First-principles data

According to r2SCAN+rVV10, the reaction SiH3(NiPr2) → SiH2(NiPr2)* + H* (SiH3(NiPr2) = (diisopropylamino)silane) at a full inhibitor layer of (dimethylamino)trimethylsilane (bound by SiMe3(NMe2) → SiC5H14N* + ½ H2; 2.0 per nm²) on bare molybdenum(110) (1.54 nm² supercell) (remark: not checked against measurements; other bonds change too; the inhibitors move aside, over an unknown barrier) has a reaction energy (from the separated reactants to the adsorbed products) of -3.11 eV.

According to optB88-vdW//rev-vdW-DF2, the surface reaction CH$_{2}$NH$_{2}$* → CH$_{2}$* + NH$_{2}$* on the N termination of ε-phase TaN(10-11) (remark: not checked against measurements) has a reaction energy (each species adsorbed separately) of -1.39 eV.